First-principles data

SnSSe (S-Sn-Se upward) on PtSe₂, AbC AcB stacked heterobilayer, sites lettered from the bottom, anions in capitals, strained to a common lattice by r2SCAN+rVV10 (remark: not checked against measurements) => d_int (distance between the layers' facing atomic planes) 3.061 angstrom, potential step (top vacuum minus bottom vacuum) 428.6 mV, ω_shear (rigid layers) 14.7 1/cm, interlayer breathing mode of rigid layers 25.0 1/cm, interlayer charge transfer (electrons moved from the lower to the upper layer) -2.99 ×10¹² cm⁻²